First-principles data

Calculations on F on O's site in hexagonal La2O3 (P-3m1) (on the O site with 6 La neighbours at a mean 2.73 Å, net spin 1 μB at charge 0 and 0 μB at charge -1, in a metastable form at charge -1) with hybrid DFT (HSE06) (remark: the host itself traps this carrier about as well) yield a transition level ε(0/−) measured from the VBM of 5.04 eV and a transition level ε(0/−) measured down from the CBM of 0.20 eV.
With G₀W₀@r2SCAN + r2SCAN relaxation energies, we obtain for substitutional Cu on the Al site (Cu_Al) in InAlP2 (P-4m2, #115) (remark: less sure for a partly filled d or f shell; not converged with the cell's size; not checked against measurements) a transition level ε(−/2−) measured from the VBM of 1.22 eV.
With DFT (r2SCAN), we obtain for F on O's site next to a vacancy of O in alpha-quartz SiO2 (P3221) (net spin 1 μB at charge +2 and 0 μB at charge +1, in a metastable form at charge +1) (remark: one charge is never the lowest (negative U); the pair isn't bound at some charges; this method missed its lab check) a transition level ε(2+/+) measured from the VBM of 1.65 eV and a transition level ε(2+/+) measured down from the CBM of 4.96 eV.
With DD-r2SCAN, we obtain for substitutional Sc on the Hf site paired with substitutional N on the O site (Sc_Hf–N_O) in ferroelectric orthorhombic hafnium dioxide (in its lowest form at each charge) (remark: not checked against measurements) a transition level ε(3+/2+) measured from the VBM of 1.86 eV, a pressure derivative of the (+3/+2) level position above the valence-band maximum of -21 meV/GPa and a rate of change with pressure of EC − ET for the (+3/+2) level of 32 meV/GPa.
With HSE06 on r2SCAN geometries, we obtain for a-SiOₓ with x = 1.5 and one extra Ti atom (mean over cells' lowest sites) (remark: not checked against measurements; the glass is a bond-switching model; inside a band) a transition level ε(3+/2+) measured from the VBM of -1.01 eV.
With DD-r2SCAN, we obtain for a Si vacancy paired with substitutional Sc on the Si site (V_Si–Sc_Si) in 4H-carborundum (on the quasi-cubic site of Si and the quasi-cubic site of Si, net spin 2 μB at charge -1 and 3 μB at charge -2, in a metastable form at charge -2) (remark: the same atoms are lower as another defect; the spin is unsure; the pair isn't bound at some charges) a transition level ε(−/2−) measured from the VBM of 1.94 eV and a transition level ε(−/2−) measured down from the CBM of 1.56 eV.
With HISS, we obtain for substitutional W (W_C) in cubic diamond (carbon) (net spin 0 μB at charge +2 and 1 μB at charge +1) (remark: this method missed its lab check) a transition level ε(2+/+) measured from the VBM of 0.59 eV and a transition level ε(2+/+) measured down from the CBM of 5.43 eV.
Calculations on an O vacancy paired with substitutional Sr on the Hf site (V_O–Sr_Hf) in hafnium zirconate (Pc, #7) (an ordered alloy, in its lowest form at each charge) with DFT (r2SCAN) (remark: not checked against measurements) yield a transition level ε(0/−) measured from the VBM of 3.41 eV, a pressure derivative of the (0/-1) level position above the valence-band maximum of 3 meV/GPa and a rate of change with pressure of EC − ET for the (0/-1) level of 10 meV/GPa.